Computed values

CaNi4Sn2 [I4/mcm], r2SCAN structure | HSE06 | mean Fermi velocity: 5.76 ×10⁵ m/s